Computed values

formula; space group; functional; remark; enthalpy of mixing ΔH_mix from the I-43m end members Na3SbS4 and Na3SbSe4 [meV per atom]
Na3SbSe2S2; Fmm2; PET-OMat-S (machine-learned potential); doubtful: the cell and its end members may not have kept one structure; -3.019